Computed values

According to r²SCAN+D3(BJ)-ATM, the P(C) defect (site 3 of 3) in C5GeSi6 in #21 (on 1 of 20 sublattice sites) has a computed maximum gap around the Fermi energy of 0.293 eV and a computed HOMO-LUMO gap of 0.000 eV.
At the DFT-PBEsol level, the neutral V(Ga) defect in CoGaMnNb in #216 (32 atoms per supercell) shows an avg. 1NN radial relaxation around the defect (+ outward, − inward) of -0.032 Å and a maximum host-atom displacement of 0.048 Å.